Simulation summary

PBE+D3(BJ) predicts that an isolated sheet of ordered GaSe0.5S0.5 (#160) (2 layers) (remark: doubtful) has a CBM depth below vacuum of 4.3 eV.